{"compound": "bilayer of GaSe-type GaInS2 (S-Ga-In-S from the bottom) on GaSe-type GaInS2 (S-In-Ga-S from the bottom) midway between AbbA BccB and AbbA CaaC stacking", "system": "anion positions in capital letters, lowest atomic plane first", "method": "rev-vdW-DF2", "remark": "not checked against measurements", "relative energy with respect to AbbA BccB stacking [meV per unit cell]": 17.10, "van der Waals gap (distance between facing atomic planes) [Å]": 3.181}